First-principles data

| crystal | symmetry | case | experiment | functional | result |
|---|---|---|---|---|---|
| NiFe₂S₆ | Pnnm, #58 | - | - | PBE | formation energy per atom -0.4 eV/atom |
| ordered Hg₀.₂Cd₀.₈Se | P3m1, #156 | - | - | HSE06 | theoretical VBM–CBM gap 0.9 eV |
| La₂ThMnO | P4/mmm, #123 | - | - | r2SCAN | crystallographic density D_x 7.59 g/cm³; energy relative to the most stable decomposition products 152 meV per atom; crystal binding energy relative to isolated atoms 5.09 eV/atom; DOS at the Fermi level 0.82 per eV per atom |
| Na5Ni2Sn5As6 | P3m1 | - | - | r2SCAN | cell volume per atom 24 Å^3/atom |
| Mn₃SiN₄ | I4̄2m, #121 | - | - | r2SCAN | formation energy per atom -0.7 eV/atom |
| Be2CoO3 | Cmc21 | double counting: following, kelvin: 600 | - | PBEsol+DMFT at 600 K | magnetic-ion contribution to the states at the poorer edge of the DMFT gap (0 if there is no gap or a wide band sets it) 89 %; average long-lived magnetic moment of the Co atoms from DMFT 2.9 μB |
| Na₂CuTaSe₄ | Pma2, #28 | - | - | HSE06 | cell volume per atom 36 Å^3/atom |
| Li₂Hf₃O₇ | P2₁, #4 | - | - | HSE06 | theoretical VBM–CBM gap 6.2 eV |
| LiBO2 | Pna21 | - | LiBO2 (P21/c): density = 2.18 g/cm³ | r2SCAN | crystallographic density D_x 2.88 g/cm³; crystal binding energy relative to isolated atoms 5.93 eV/atom |
| Pb₂TeO₅ | C2/c, #15 | - | - | PBE | net magnetic moment μ 0.0 μB per atom |
| Ba₃Pt₃F₁₆ | P1̄, #2 | - | - | HSE06 | theoretical minimum direct band gap 3.13 eV |
| anti-ThCr2Si2-type Gd₂BiO₂ | - | - | - | r2SCAN | crystallographic density D_x 8.85 g/cm³; energy relative to the most stable decomposition products -93 meV per atom; crystal binding energy relative to isolated atoms 6.07 eV/atom; DOS at the Fermi level 0.13 per eV per atom |
| ZrCoSn | P6̄2m, #189 | - | - | r2SCAN | compression modulus 141 GPa |
| NaYSe₂ | R3̄m, #166 | - | - | HSE06 | theoretical VBM–CBM gap 2.7 eV |
| RbBaMg₃As₃ | P4/nmm, #129 | - | - | r²SCAN+rVV10 | cell volume per atom 26 Å^3/atom |
| cubic perovskite barium zirconate | - | - | - | derived from diffusion Monte Carlo on cohesion (with LDA's fixed nodes, against r²SCAN) | downward DMC correction to the cohesive energy 0.00 eV/atom |
| FeCr₂Br₆ | Pnnm, #58 | - | - | r²SCAN+U+rVV10 | net magnetic moment μ 0.4 μB per atom |
| FeVO₃ | R3̄, #148 | - | - | r²SCAN+U+rVV10 | crystallographic density D_x 5.11 g/cm³; energy relative to the most stable decomposition products -5 meV per atom |
| YLF (YLF) | - | - | band gap = 10.48 eV | PBE0 | theoretical VBM–CBM gap 11.1 eV |
| TiS (titanium monosulfide) | P6̄m2, #187 | - | TiS (hexagonal, P63/mmc): density = 4.46 g/cm³ (theoretical density) | r2SCAN | crystallographic density D_x 4.45 g/cm³; energy relative to the most stable decomposition products -125 meV per atom; DOS at the Fermi level 0.15 per eV per atom |
| Mg(OH)Br | P63mc | - | - | r²SCAN+D3 | net magnetic moment μ 0.0 μB per atom |
| RbTlSeO₃ | P3̄m1, #164 | - | - | r2SCAN | net magnetic moment μ 0.0 μB per atom |
| Fe2TaSi | Fm-3m | - | - | PBE | compression modulus 234 GPa |
| CsRb2As | Fm-3m | - | - | r²SCAN+rVV10 | crystallographic density D_x 4.17 g/cm³; energy relative to the most stable decomposition products -6 meV per atom; crystal binding energy relative to isolated atoms 1.82 eV/atom |